DFT results

Compound & Space group & Case & Functional & Remark & Specific surface energy [J m⁻²] \\
\hline
WMoSi4 & C2/m & (100) surface, 3.9 Å film & PBE & doubtful: it includes the strain energy of another functional's geometry & 2.35 \\